The (11-20) surface of MgTi5 (P-6m2) (4.4 Å film) was studied in DFT-PBEsol, where its density of states within about 0.2 eV of the Fermi level equals 1.686 states/eV per atom.

Within DFT-PBEsol, the (001) TaVB3 surface (#63) (thickness t = 7.6 Å) is found to have a density of states within about 0.2 eV of the Fermi level of 0.301 states/eV per atom.

The (11-20) surface of CoAuIn3 (P3m1) (9.0 Å film) was studied in DFT-HSE06, where its density of states within about 0.2 eV of the Fermi level equals 0.392 states/eV per atom.

A (001) film of Mg2Sc2Zr (about 11 Å thick (on the ordered crystal's own axes), with Hg for the outermost Mg) was studied in DFT-r2SCAN, where its density of states within about 0.2 eV of the Fermi level equals 1.141 states/eV per atom.

Within DFT-PBEsol, HfTiCoIn (P4mm) is found to have a density of states within about 0.2 eV of the Fermi level of 1.186 states/eV per atom, a mean Fermi velocity of 1.975 10⁵ m/s, a spin polarisation near the Fermi level of 2.49 % and a largest spin moment on one atom of 0.694 μB.

the (101) CoNi5 surface (#123) (thickness t = 11.9 Å) was studied in BLYP, where its density of states within about 0.2 eV of the Fermi level equals 1.401 states/eV per atom, its spin polarisation near the Fermi level equals -78.35 % and its largest spin moment on one atom equals 1.795 μB.

Within DFT-PBEsol, the (101) Ti6CSb2 surface (#225) (thickness t = 4.8 Å) is found to have a density of states within about 0.2 eV of the Fermi level of 1.302 states/eV per atom.

the (11-20) MgLa3Al2 surface (#164) (thickness t = 8.0 Å) was studied in DFT-r2SCAN, where its density of states within about 0.2 eV of the Fermi level equals 0.960 states/eV per atom.

the (101) AgZn4 surface (#139) (thickness t = 8.2 Å) was studied in HSE12, where its density of states within about 0.2 eV of the Fermi level equals 0.281 states/eV per atom.

Within DFT-HSE06, the (100) surface of Sr2Ag2In (C2/c) (15.4 Å film) is found to have a density of states within about 0.2 eV of the Fermi level of 0.491 states/eV per atom.

the (100) WNiAl surface (#65) (thickness t = 8.1 Å) was studied in HISS+SOC, where its density of states within about 0.2 eV of the Fermi level equals 0.457 states/eV per atom.

Within DFT-PBEsol, a (110)-oriented film of Pt3Ag7 (~9 Å slab cut parallel to {111} of the cubic parent structure, with Hg occupying the outermost Ag sites) (remark: doubtful) is found to have a density of states within about 0.2 eV of the Fermi level of 0.513 states/eV per atom.

The (001) surface of CoNi4 (I4/m) (3.5 Å film) was studied in DFT (LDA), where its density of states within about 0.2 eV of the Fermi level equals 1.693 states/eV per atom, its spin polarisation near the Fermi level equals -72.49 % and its largest spin moment on one atom equals 1.826 μB.

Within DFT-PBEsol, a (100) film of CaRuSn (about 9 Å thick (on the ordered crystal's own axes), with Cd for the outermost Ca) (remark: doubtful: a label or description may not fit the structure that was computed) is found to have a density of states within about 0.2 eV of the Fermi level of 0.873 states/eV per atom.

the (0001) Fe4Co surface (#164) (thickness t = 19.2 Å) was studied in DFT-r2SCAN, where its density of states within about 0.2 eV of the Fermi level equals 1.393 states/eV per atom.

the (101) Mg3Zr4 surface (#139) (thickness t = 9.1 Å) was studied in DFT-PBEsol, where its density of states within about 0.2 eV of the Fermi level equals 1.109 states/eV per atom.

the (110) Ta2Ru surface (#123) (thickness t = 9.0 Å) was studied in DFT-r2SCAN, where its density of states within about 0.2 eV of the Fermi level equals 0.879 states/eV per atom.

the (10-10) Y3PdAl3Si2 surface (#189) (thickness t = 17.8 Å) was studied in mBEEF, where its density of states within about 0.2 eV of the Fermi level equals 0.342 states/eV per atom.

Within DFT-HSE06, a (010)-oriented film of Nb5Ni (~13 Å slab cut parallel to {110} of the cubic parent structure, with V occupying the outermost Nb sites) is found to have a density of states within about 0.2 eV of the Fermi level of 1.019 states/eV per atom.

Within DFT (LDA), V4AlC2P (#187) is found to have a density of states within about 0.2 eV of the Fermi level of 0.471 states/eV per atom.

The (10-10) surface of Ti3Co2Ga3 (P-62m) (22.8 Å film) was studied in r²SCAN+rVV10, where its density of states within about 0.2 eV of the Fermi level equals 0.602 states/eV per atom.

the (110) Sr3Bi2O surface (#63) (thickness t = 3.8 Å) was studied in DFT-r2SCAN, where its density of states within about 0.2 eV of the Fermi level equals 1.187 states/eV per atom.

Nb4VC5 (#12) was studied in HSEsol, where its density of states within about 0.2 eV of the Fermi level equals 0.301 states/eV per atom.

BaPdAs (#187) was studied in DFT-HSE06, where its density of states within about 0.2 eV of the Fermi level equals 0.373 states/eV per atom and its mean Fermi velocity equals 6.911 10⁵ m/s.